Simulation summary

Interstitial gallium adjacent to an arsenic dopant on a nitrogen site (Ga_{i}–As_{N}) in GaN (lowest-energy configuration for each charge state) was studied in DFT (r2SCAN) (remark: not checked against measurements), where its relaxation volume ΔV_rel of the +3 charge state, Fermi energy at the valence band edge equals 32.4 Å³, its relaxation volume ΔV_rel of the +3 charge state, Fermi energy at the conduction band edge equals 49.5 Å³, its gradient of formation energy against tensile biaxial strain, (001) plane, charge +3, p-type limit (E_F at VBM) equals -676 meV/%, its strain sensitivity of the defect formation energy under [100] uniaxial tensile stress, signed minimum over orientations (q = +3, Fermi level at VBM) equals -241 meV/% and its max. dE_f/dε over orientations (uniaxial stress ∥ [100], tensile ε > 0, q = +3, E_F = E_VBM) equals -221 meV/%.